Task: estimate the PBEsol result for rhombohedral Ca₃Pd₂ (space group #148).
Answer: bulk modulus K 43 GPa

Q: What does r2SCAN give for MnAl31O48 (space group P1)?
A: The bulk modulus K is 255 GPa.

Task: estimate the r2SCAN result for tetragonal RuBe₃ (space group #139).
Answer: bulk modulus K 189 GPa

Task: estimate the r2SCAN+rVV10 result for orthorhombic La₅Bi₂Sb₂ (space group #64).
Answer: bulk modulus K 49 GPa

Q: What does r2SCAN give for tetragonal Ti₃NiZn₂ (space group #99)?
A: The bulk modulus K is 134 GPa.

Task: estimate the r2SCAN result for rhombohedral Ca₃Ni₈Pt (space group #166).
Answer: bulk modulus K 123 GPa

Task: estimate the r2SCAN result for K3Mg2F7 (space group I4/mmm).
Answer: bulk modulus K 61 GPa

Q: What does r2SCAN+U give for orthorhombic Ba₇Cu₂₄SnO₃₂ (space group #42)?
A: The bulk modulus K is 76 GPa.